formula & symmetry & theory & result \\
\hline
NbV$_4$W$_5$ & P4/mmm, tetragonal & r2SCAN & absorptive part ε$_2$ of the interband dielectric function averaged from 800 to 2500 nm 29 \\
SrPdAl$_3$ & Cmcm, orthorhombic & r2SCAN & L* (CIELAB colour) 80; CIELAB a* 2; CIE b* 7; chroma C* 8 \\
BaPt$_2$P & I4$_1$/amd, tetragonal & r2SCAN+rVV10 & Pt–P nearest-neighbor distance 2.30 Å; Ba–Pt nearest-neighbor distance 3.48 Å \\
MoCoNi2 & I-4m2 & r2SCAN + SOC & μ$_{orb}$ of Co (spins ∥ c) 0.054 μ_B; Co orbital moment for magnetization along the a axis 0.052 μ_B \\
Cr$_3$TeO$_8$ & P6$_3$mc, hexagonal & r2SCAN+U shifted to the HSE06 gap & ordinary refractive index at 589 nm 1.30; refractive index at 589 nm for light polarized along c 2.04 \\
Nd$_2$ZrSe$_5$ & Pnma, orthorhombic & r2SCAN & average Bader volume of Nd 19.4 Å³; average Bader volume of Zr 13.6 Å³; average Bader volume of Se 29.0 Å³ \\
NbPdPt & Imm2, orthorhombic & r2SCAN & N(E$_F$) with SOC 0.59 per eV per atom \\
Sr$_4$Sb$_2$O$_9$ & P2$_1$/c, monoclinic & r2SCAN & volume per atom 14.3 Å³/atom \\
BaCaAu$_2$Ga$_2$ & P-3m1, trigonal & r2SCAN & volume per atom 24.8 Å³/atom \\
Zr$_3$Ni$_4$Ge$_4$ & Immm, orthorhombic & r2SCAN & unscreened plasma energy of the conduction electrons 1.95 eV; minimum unscreened plasma energy over polarizations 1.07 eV; first (lowest) plasmon energy 18.39 eV; solar absorptance of an opaque sample 48 %; visible light transmittance of a 10 nm film 23 %; spectral extent of optical hyperbolicity 0.00 eV \\
Lu$_3$Pt & Pnma, orthorhombic & r2SCAN & average Bader volume of Lu 21.5 Å³; average Bader volume of Pt 36.6 Å³ \\
GeTaS2 & P63/mmc & r2SCAN & formation energy -0.77 eV atom⁻¹ \\